At the rMS-RPBEl level, a (10-10) slab of yttrium zirconium phosphide YZrP2 (R-3m) (5.5-Å-thick slab) shows a WF of 3.57 eV. According to TASK, the (001) surface of AlP (P42/mnm) (15.6 Å film) has an E_vac − E_CBM of 3.13 eV.